Computed values

ordered In0.75Al0.25Sb (P3m1, No. 156) | RS-DDH | calculated width of the largest electronic gap close to EF 0.447 eV | calculated energy of the lowest unoccupied state relative to the highest occupied state 0.447 eV
PbCdSnTe3 (lead cadmium tin telluride) (Imm2, No. 44) | HSEsol+SOC | density of states within about 0.2 eV of the Fermi energy 0.069 states/eV per atom
SrCuP (strontium copper phosphide) (P-6m2, No. 187), (11-20) surface plane, 6.1 Å thin film | r2SCAN | calculated Eg 0.5 eV
MgCd3Zn2Se6 (magnesium cadmium zinc selenide) (P3m1, No. 156), point defect Zn_{Cd}^0 (site 1 of 3), 48-site supercell, all Δμ = 0 relative to the elemental phases | optPBE-vdW (remark: doubtful: it includes the strain energy of another functional's geometry) | E_form -0.4 eV
Ti4C2AsP (P-6m2, No. 187) | PET-OMat-S (machine-learned potential) | V/N 13 Å3/atom
NaAgIn2Te4 (sodium silver indium telluride) (I-42m, No. 121), (100) surface plane, 16.0 Å thin film | r2SCAN+rVV10 | surface energy 0.6 J m⁻²
PtSSe (Cm, No. 8), isolated sheet, layer count 1 | rev-vdW-DF2 (remark: doubtful) | ionization energy 6.5 eV
intermetallic Y2Pt4ZnGa3 (C222, No. 21), point defect Ge_{Ga} (8-fold site), 1-in-9 replacement | PBEsol | substitution energy E_sub 0.2 eV